Simulation summary

Formula, Symmetry, System, Method, Remark, Result
Mn2Fe3Ni5, P4/mmm, -, MACE-MPA-0 (machine-learned potential), without LO-TO splitting, top zone-centre optical mode 254 cm⁻¹
Sr2Au3AlGe4, P-4m2, "+1.6% strain along [001], no Poisson relaxation", LAK, -, calculated Eg 0.00 eV
RhCoZnAl, F-43m, -, PBEsol, -, a 5.815 Å; ρ 8.588 g/cc; mean NN distance 2.518 Å
ScAuSn, P6_3/mmc, -, HSE06, doubtful: it includes the strain energy of another functional's geometry, relative energy vs. the P-62m polymorph 60.27 meV/atom
Sr2OTe, P4/nmm, under an applied pressure of 4 GPa, PBEsol, -, electron effective mass 0.32 m_e
RuNi2Al3, P-3m1, -, PBEsol, -, min. optical phonon freq. at Γ (imag. as negative) 156.2 cm⁻¹
Li2LaYS4, I-4m2, -, LDA, -, calculated lowest direct bandgap 2.090 eV
HgPd2Ag, Fm-3m, -, PBEsol, -, density of states within about 0.2 eV of the Fermi energy 0.267 states/eV per atom; average vF 8.011 10⁵ m/s